Simulation summary

Task: estimate the HSE06 on r2SCAN geometries result for an O atom (bonded to 4 In at 2.16 to 2.32 Å) in amorphous mixed oxide of indium, gallium and zinc in the atomic proportions 10:1:1 (pristine, quenched model 2) (remark: such values missed their lab check; a learned potential made the glass).
Answer: ¹⁷O C_Q 2.78 MHz

Q: What does r2SCAN give for interstitial H near the interface of pseudomorphic Al0.5Ga0.5N on GaN(0001) (5.3 Å into the GaN from interface 1, the Ga face, (0001), of GaN against Al0.5Ga0.5N, bonded to 1 N at charge +1, bonded to 3 Ga at charge -1) (remark: one site in one model; shallow levels aren't counted)?
A: The equilibrium charge state with EF = E_VBM of GaN is 1 e and the thermodynamically stable charge state at EF = E_CBM in GaN is -1 e.

Q: What does rev-vdW-DF2//r2SCAN+rVV10 give for the etch step (*Ge)2GeBr2 + HBr(g) → (*Ge)GeBr3 + *GeH (HBr breaking the Ge-Ge back bond; once the site has reacted with 1 Br2) on Br-terminated Ge(100)-(2×1) (one Br per dimer atom) (1.28 nm² surface cell) (remark: not checked against measurements; includes the strain of a crowded layer; one ligand starts as a bridge to another atom; other bonds change too)?
A: The relative energy of the product (separated reactants = 0) is 1.28 eV.

Q: What does r2SCAN+rVV10 give for one Pd atom adsorbed on 6% biaxially tensile-strained free-standing pristine graphene (at its final position after adsorption) (remark: this method missed its lab check)?
A: The absolute out-of-plane displacement from the sheet mid-plane is 2.00 Å.

Task: estimate the HSE06 on r2SCAN geometries result for a Ga atom (neighbours O at 1.92, 1.96, 1.97, 2.09, 2.14 and 2.17 Å; nearest metal Ga at 3.08 Å; 4.97 Å from the defect) at interstitial H (charge 0; as a hydroxyl; nearest metals Ga at 2.4 Å, Ga at 2.6 Å, Ga at 2.6 Å, Ga at 3.2 Å and Ga at 3.2 Å) in Ga2O3 (amorphous) (remark: a learned potential made the glass; this form is never the stable one in HSE06).
Answer: integrated s spin density within the atom's PAW sphere 0.011 electrons, on-site p spin magnetisation within the PAW radius 0.006 electrons and on-site d spin population (PAW sphere) 0.001 electrons

Task: estimate the HSE06+rVV10 on r2SCAN+rVV10 geometries result for one Sn atom on substrate-free monolayer 1H-WS2 with an isolated O_S point defect in the top S sublayer (remark: the same calculation in r2SCAN+rVV10 missed its lab check).
Answer: E_ads at the most favorable site, referenced to the isolated atom, positive for binding 1.03 eV, energy of the transition state for crossing the sheet, with the free atom as zero 5.51 eV, energy relative to an adatom on the pristine sheet at its deepest site -0.04 eV and energy at the through-sheet saddle point with respect to an adatom on the defect-free sheet 6.50 eV

Task: estimate the transition-state theory on optB88-vdW//r2SCAN+rVV10 result for the reaction O-H* + MoCl5 → O-MoCl4* + HCl at a full inhibitor layer of 3-hexyne (bound by hexyne + H* → C6H11*; 2.5 per nm²) on amorphous HfO2 film surface with an areal OH density of 6.7/nm² (in-plane cell area 1.19 nm², pressure of the gas 10 Pa) (remark: not checked against measurements; an unconfirmed saddle; one patch of a glass that a learned potential made; with estimated vibrations).
Answer: log10 of the reactive sticking probability at 400 °C -4.5

Task: estimate the RPBE-D3//r2SCAN+rVV10 result for benzene adsorbed on amorphous Si2N2O with 1.7 NH2, 3.4 OH and 3.4 NH per nm² (0.85 intact molecules per nm²) (remark: not checked against measurements; one small patch, and a learned potential made the glass; the surface is metastable, as it has a lower form).
Answer: binding energy to the surface (negative if bound) -0.52 eV

Task: estimate the RPBE//rev-vdW-DF2 result for an adlayer of CN on Ru(0001) (1.02 nm² cell).
Answer: E_f/adsorbate (mean) at 8.8 per nm², gas references CH4, NH3 and H2 2.94 eV, E_f/adsorbate (mean) at 9.8 per nm², gas references CH4, NH3 and H2 3.13 eV and E_f/adsorbate (mean) at 13.8 per nm², gas references CH4, NH3 and H2 3.88 eV

Task: estimate the RPBE on r2SCAN geometries result for Na_Si in orthorhombic NiSi [Pnma] (remark: not checked against measurements).
Answer: E_sol(Na), μ_Na = E_bulk(Na), μ_Si = E_bulk(Si) 2.04 eV

Task: estimate the B3LYP-D4/C-PCM result for the second intermediate in the aqueous cleavage of the Si-Si bond of Si(SiH3)(PH2)(OH)-SiH3 (a cluster model of silicon with phosphorus) by OH⁻ (3 further explicit waters, etchant at 1 mol/L, associative path; at this point: with the bond broken and a new group on the center).
Answer: Si-Si bond distance (bond to the leaving group) 4.168 Å

Task: estimate the r2SCAN-D4/SMD//B3LYP-D4 result for OH⁻-induced Si–Si cleavage of Si(OH)3-SiH3 in water (cluster model for Si) (1 M etchant, 2 more waters treated explicitly, associative channel) (remark: this method missed its lab check; the change with temperature is unreliable).
Answer: log10(k_Eyring/s⁻¹) per bond at 80 °C with 1 mol/L etchant 5.5